DFT results

PBEsol ΔSCF on r2SCAN+rVV10 geometries run on α-cristobalite SiO2(101) with OSiMe3 and OH coverages of 2.4 and 2.4 nm⁻², surface O atom (bonded to H and Si, and to B of the adsorbate; 3.2 Å below the adsorbate-free surface's top heavy atom) beside intact adsorbed BF3, at a coverage of 0.61/nm² (remark: its lab check passed, but had no case like this; one of several forms of this termination) finished: BE(O 1s) relative to E_vac of the surface prior to adsorption (single-line experimental calibration) = 539.51 eV, binding energy offset of the oxygen 1s photoemission peak from the substrate's own peak = 2.29 eV
PBEsol ΔSCF on r2SCAN+rVV10 geometries run on bare α-Al2O3(0001), surface O atom (bonded to 3 Al, and to Hf of the adsorbate; 0.2 Å below the adsorbate-free surface's top heavy atom; one of 2 alike) beside the adsorbed product of the step HfCl4 → HfCl3* + Cl*, coverage 0.73 per nm² (remark: its lab check passed, but had no case like this; the product may have lower forms) finished: BE(O 1s) relative to E_vac of the surface prior to adsorption (single-line experimental calibration) = 536.23 eV, binding energy offset of the oxygen 1s photoemission peak from the substrate's own peak = 0.77 eV
PBEsol ΔSCF on r2SCAN+rVV10 geometries run on hydroxyl-covered monoclinic HfO2(-111) with OH densities of 2.3 nm⁻² (terminal) and 2.3 nm⁻² (bridging), surface O atom (bonded to Hf, and to Si of the adsorbate; accepting an H bond from O; level with the adsorbate-free surface's top heavy atom) beside the adsorbed product of the step O-H* + Si(OEt)4 → O-Si(OEt)3* + EtOH, at a coverage of 0.76/nm² (remark: its lab check passed, but had no case like this; the product may have lower forms) finished: BE(O 1s) relative to E_vac of the surface prior to adsorption (single-line experimental calibration) = 535.29 eV, binding energy offset of the oxygen 1s photoemission peak from the substrate's own peak = -0.05 eV
HSE06 ΔSCF run on HfO2/SiO2 on Si(001) (model 2), mean line of the regular O atoms inside the amorphous SiO2 on the channel's lower face in a stack (remark: one small model of the interface; includes this model's interface dipole) finished: EB(O 1s) relative to the Si VBM, calibrated with one experimental line = 531.84 eV
RPBE ΔSCF on r2SCAN+rVV10 geometries run on TiN(111) with a complete O monolayer at the would-be N positions and 1/3 ML of H bound to O, O atom (bonded to H, and to Ti of the surface) of intact adsorbed OH, at a coverage of 1.08/nm² (remark: its lab check passed, but had no case like this; an idealized termination; at best metastable, as a reacted form is lower; a bond of the surface opens) finished: Fermi-referenced O 1s XPS binding energy calibrated to a single measured peak = 532.24 eV
PBEsol ΔSCF on r2SCAN+rVV10 geometries run on pristine Ir(111), O atom (bonded to H and C) of intact adsorbed HCOOH, at a coverage of 0.98/nm² finished: Fermi-referenced O 1s XPS binding energy calibrated to a single measured peak = 533.14 eV
PBEsol ΔSCF on r2SCAN+rVV10 geometries run on pristine Ru(0001), O atom (in C8H10O2Ru; bonded to C, and to Ru of the surface; one of 2 alike) of the adsorbed product of the step Ru(dmbd)(CO)3 → Ru(dmbd)(CO)2* + CO* (dmbd = 2,3-dimethylbutadiene), at a coverage of 0.99/nm² (remark: its lab check passed, but had no case like this; the product may have lower forms) finished: Fermi-referenced O 1s XPS binding energy calibrated to a single measured peak = 530.85 eV
PBEsol ΔSCF on r2SCAN+rVV10 geometries run on amorphous InGaZnO4 with 6.9 OH per nm², O atom (in C2H6GaO; bonded to H and Ga, and to Ga of the surface) of the adsorbed product of the step O-GaEt2* + H2O → O-GaEt(OH)* + C2H6 (earlier: GaEt3 binds at O-H and loses Et as C2H6), coverage 0.86 per nm² (remark: its lab check passed, but had no case like this; one small patch, and a learned potential made the glass; the surface is metastable, as it has a lower form; the product may have lower forms) finished: BE(O 1s) relative to E_vac of the surface prior to adsorption (single-line experimental calibration) = 537.59 eV, binding energy offset of the oxygen 1s photoemission peak from the substrate's own peak = 2.95 eV
PBEsol ΔSCF on r2SCAN+rVV10 geometries run on bare Mo(110), O atom (bonded to C, and to 2 Mo of the surface; one of 2 alike) of intact adsorbed W(CO)6, coverage 0.89 per nm² (remark: its lab check passed, but had no case like this; partly dissociated, with a bond stretched by over 18%) finished: Fermi-referenced O 1s XPS binding energy calibrated to a single measured peak = 531.36 eV
HSE06 ΔSCF on r2SCAN+rVV10 geometries run on hydroxylated anatase TiO2(001) surface (4.7 terminal OH/nm²), surface O atom (bonded to 2 Ti; 0.9 Å below the surface's top heavy atom; one of 6 alike) (remark: the real surface's full reconstruction is left out) finished: O 1s ionization potential (IP, relative to vacuum, aligned to one experimental line) = 535.78 eV, binding energy offset of the oxygen 1s photoemission peak from the substrate's own peak = 0.02 eV
PBEsol ΔSCF on r2SCAN+rVV10 geometries run on OH-terminated m-ZrO2(-111) (4.5 bridging OH nm⁻²), O atom (bonded to Mo; accepting an H bond from O) of intact adsorbed MoO2Cl2, at a coverage of 0.75/nm² (remark: its lab check passed, but had no case like this; a bond of the surface opens) finished: BE(O 1s) relative to E_vac of the surface prior to adsorption (single-line experimental calibration) = 535.68 eV, binding energy offset of the oxygen 1s photoemission peak from the substrate's own peak = 0.85 eV